DFT results

DFT (PBEsol) run on hexagonal CaCdAsH (No. 186), under uniaxial strain of +1.5% in the [11-20] direction (remark: without LO-TO splitting) finished: highest phonon wavenumber at q = 0 (without LO–TO splitting) = 1329 cm⁻¹
OFR2 run on MoSi2-type Zr2Pd, [110], [001] shear strain component = +4.5% finished: near-Fermi-level density of states (DOS, window half-width ≈ 0.2 eV) = 0.667 states/eV per atom, average electron speed at the Fermi level = 4.321 10⁵ m/s, elastic strain energy = 8.063 meV/atom, shearing stress = 2.954 GPa